Crystal & Symmetry & experiment & Method & Result \\
\hline
Ni3S4 & Fd-3m & a = 9.48 Å & vdW-DF3-opt2 & lattice constant a 9.399 Å \\
Zr$_{2}$SnC MAX phase & P6$_{3}$/mmc, no. 194 & a = 3.358, c = 14.57 Å (211 MAX phase) & RPBE & lattice constant a 3.393 Å; lattice constant c 14.845 Å \\